When the Y–vacancy complex (Y_{Hf}–V_{O}) in m-HfO2 (O site, CN = 3 (Hf), d_avg = 2.08 Å, M = 0 μB (q = -1), 1 μB (q = -2)) is calculated with r²SCAN (remark: the pair isn't bound at some charges; one charge would lose its carrier to a band; from an extrapolated curve; such values missed their lab check), the Franck–Condon energy EFC in final charge state -2, from the ground-state geometry of initial charge state -1 is 0.62 eV and the Huang–Rhys factor in charge state -2, starting from the geometry of charge state -1 is 15.